underdense amorphous InGaZnO₄ of density 5.24 g/cm³, O atom (of a hydroxyl; neighbours In at 2.17 Å (which has 6 O), In at 2.17 Å (6 O); H at 0.973 Å; 0.97 Å from the defect) at interstitial H (charge +1; as a hydroxyl; nearest metals In at 2.4 Å, In at 2.6 Å, Ga at 2.9 Å, Ga at 3.0 Å and Zn at 3.2 Å), smeared by 1 eV, energy axis anchored to the peak position measured for ZnO
functional: r2SCAN with half a core hole
remark: such values missed their lab check; a learned potential made the glass
leading-edge position of the O K-edge XAS at σ_abs = 0.25 Mb: 533.40 eV
O K-edge XAS centroid (528–548 eV): 539.69 eV
energy of the 1st of 3 peaks in the oxygen K-edge X-ray absorption spectrum: 535.3 eV
O K-edge NEXAFS peak energy (2nd peak out of 3): 537.2 eV
energy position of peak 3 of 3 in the O K-edge absorption spectrum: 541.3 eV